[r²SCAN] Hg2 Pb3 S4 Te1 (R3m, No. 160), at 4 GPa: unit-cell parameter a = 4.110 angstrom, c lattice constant = 49.82 angstrom, theoretical density = 8.741 g/cm3, mean nearest-neighbour distance = 2.864 angstrom, shortest Hg nearest-neighbour distance = 2.778 angstrom, longest Hg bond length in the first coordination shell = 2.965 angstrom
[r²SCAN] Ga3AlN2As2 (Pm): unit-cell parameter a = 4.946 angstrom, length of lattice vector b = 3.593 angstrom, c lattice constant = 7.310 angstrom, theoretical density = 5.293 g/cm3, mean nearest-neighbour distance = 2.051 angstrom, β angle of the conventional unit cell = 90.22 deg